First-principles data

Task: estimate the HSE06 ΔSCF result for a Si atom (bonded to 4 Si at 2.33 to 2.44 Å; 1.3 Å from the defect's centre; 1.5 Å into the Si from the interface) at an O vacancy (charge 0; 0.9 Å into the Si from the interface) in a stack of Si(001) with an overlayer of SiO2 (model 2) (remark: atoms' shifts narrowly missed their lab check; one small model of the interface; the frozen core made Si's shifts 12% too large in test molecules).
Answer: core-level Si 2p binding-energy shift (relative to the same atom without the defect) -0.77 eV